Crystal, Space group, Case, Functional, Remark, Result
AlV3Nb2, "R-3m, No. 166", "molybdenum-on-vanadium substitution, 1 in 12", hybrid DFT (HSE06), -, substitutional energy -0.24 eV
ZnIr3Fe2, "P4/mmm, No. 123", -, hybrid DFT (HSE06), -, calculated bandgap energy 0.00 eV
IrMn3TiHf3, "Pmmm, No. 47", -, DFT (PBEsol), -, volume per atom 15.1 Å3/atom
Co9Ir5, "P3m1, No. 156", -, DFT (r2SCAN), doubtful: it includes the strain energy of another functional's geometry, enthalpy of formation 0.04 eV/atom
Sn2AuCu2Ag, "C2/c, No. 15", "mercury-on-silver substitution, 1 in 6", DFT (PBEsol), -, a 5.818 Å; lattice parameter b 12.62 Å; cell parameter along the c axis 5.864 Å; mean dopant–neighbour distance over the 10 closest atoms 2.909 Å; change in cell volume per atom 0.999 %
LaMn12, I4/mmm, "neutral Mn vacancy (12-fold site), 26-atom cell, Mn-rich", BEEF-vdW, doubtful: it includes the strain energy of another functional's geometry, defect formation energy 1.28 eV
InV4C2Sb, "P-6m2, No. 187", -, DFT (PBEsol), -, elastic modulus C33 269.4 GPa; elastic modulus C44 87.14 GPa; Poisson's ratio (Hill) 0.274; longitudinal wave velocity of the polycrystalline aggregate 5.822 km/s; transverse wave speed cT in a polycrystalline solid 3.247 km/s; Debye temperature (elastic) 456.4 K
Al5GaP6, "P-4m2, No. 115", "neutral missing phosphorus atom (site 2 of 3), 48-atom cell", TPSS, doubtful, M_tot per cell 1 μB
Pt12W, "Im-3, No. 204", "(001) slab, 11.1 Å film", DFT (PBEsol), -, surface energy γ 2.11 J m⁻²
Co10RhRuMo2W2, "Imm2, No. 44", -, DFT (r2SCAN), -, net magnetization 0.34 μ_B/atom
MoSi2-type AlAu2, "I4/mmm, No. 139", "(101) slab, 9.3 Å film", vdW-DF, -, electron work function 4.50 eV
TiHf2S4Se2, "P-3m1, No. 164", "bismuth-on-selenium substitution, 1 in 8", DFT-LDA, doubtful: it includes the strain energy of another functional's geometry, substitutional energy 2.34 eV
In2SiS, "P-4m2, No. 115", -, DFT (r2SCAN), -, elastic modulus C44 34.47 GPa; Poisson's ratio (Hill) 0.292; longitudinal wave velocity of the polycrystalline aggregate 4.512 km/s; transverse wave speed cT in a polycrystalline solid 2.446 km/s; Debye temperature (elastic) 270.2 K
CuYMg, "C2/m, No. 12", "tin-on-magnesium substitution, 1 in 12", DFT (PBEsol), -, substitutional energy -1.15 eV
VAgF6, "C2/m, No. 12", "(100) slab, 11.8 Å film", MS1, doubtful: it includes the strain energy of another functional's geometry, surface energy γ 0.09 J m⁻²
MgBaAsF, -, "(100) slab, about 11 Å thick (on the ordered crystal's own axes), with Sb for the outermost As", DFT (r2SCAN), -, ionisation energy 3.56 eV
Al4PtCo2Ru, "R-3m, No. 166", "(11-20) slab, 6.2 Å film", DFT (r2SCAN), -, N(E) within ~0.2 eV of EF 0.597 states/eV per atom
ZnPt3Ca2Si4, "C222, No. 21", "antimony-on-silicon substitution (site 1 of 3), 1 in 12", DFT (PBEsol), -, N(E) within ~0.4 eV of EF 0.388 states/eV per atom
Ni2Co2Ru, "C2/m, No. 12", "(100) slab, 10.8 Å film", HSE12s, -, calculated bandgap energy 0.00 eV
Ga2Pt2ScCa, "P-3m1, No. 164", -, DFT (r2SCAN), -, enthalpy of formation -1.06 eV/atom
TiRhSi, -, "(100) film, about 12 Å thick, with Hf for the outermost Ti", hybrid DFT (HSE06), -, electron work function 3.02 eV
Cu3Co3Ta2, "Cm, No. 8", "(010) slab, 3.6 Å film", DFT (r2SCAN), -, net magnetization 0.26 μ_B/atom
BaCoTe2O8, C2/m, "(100) surface, 12.7 Å film", r2SCAN+rVV10, -, largest local magnetic moment (spin contribution) 2.598 μB
Ge3Si2C, "P3m1, No. 156", "neutral germanium on the carbon site, 54-atom cell", GFN1-xTB (tight binding), -, N(E) within ~0.4 eV of EF 0.293 states/eV per atom
AlPt2Mn, -, "(110) slab, about 12 Å thick", hybrid DFT (HSE06), not the ground state, N(E) within ~0.2 eV of EF 0.305 states/eV per atom; spin polarisation near the Fermi level -9.20 %; largest local magnetic moment (spin contribution) 4.558 μB
Al2CuPd2Y3Mg, "Amm2, No. 38", "(010) slab, 18.5 Å film", r2SCAN+rVV10, -, N(E) within ~0.2 eV of EF 0.629 states/eV per atom
Mg2HgO3, C2/m, -, r2SCAN+D3(BJ), -, hole conductivity effective mass (directional harmonic mean) 0.981 m_e
Bi2CoHf4, "I4/mcm, No. 140", "(100) slab, 10.9 Å film", DFT (PBEsol), -, electron work function 4.22 eV
NbTaY2Si2, "P-4m2, No. 115", -, DFT (r2SCAN), -, a 4.012 Å; cell parameter along the c axis 7.737 Å
SnPb3SSe3, "Pmm2, No. 25", "neutral sulfur self-interstitial, 32-atom cell, from the pure elements", DFT (r2SCAN), -, defect formation energy 1.05 eV
SrMgRh2Ge2, P4mm, "Ga substituting for Ge (site 1 of 2), 1 in 8", DFT (PBEsol), -, substitutional energy 0.13 eV
Mg2AgInSe4, Cm, -, r2SCAN+rVV10, doubtful, hole conductivity effective mass (directional harmonic mean) 0.712 m_e